Calculated properties

Compound  Symmetry  Method  Formation energy [eV/atom]
Au-In-Sn compound Au3In4Sn2  P-3m1, no. 164  GGA-PBEsol  -0.22